DFT results

When near-interface B_Si–H complex in SiO2/Si(001) model 2 (at a depth of 2.8 Å in the Si from interface 1) is calculated with r2SCAN (remark: one site in one model; includes a wider rearrangement of the stack; not checked against measurements), the binding energy (positive if bound) relative to interstitial H 7.0 Å into the Si (Fermi level at the VBM of Si) is 1.08 eV, the binding energy (positive if bound) relative to interstitial H 7.0 Å into the Si (Fermi level at mid-gap of Si) is 1.08 eV and the binding energy (positive if bound) relative to interstitial H 7.0 Å into the Si (Fermi level at the CBM of Si) is 0.71 eV.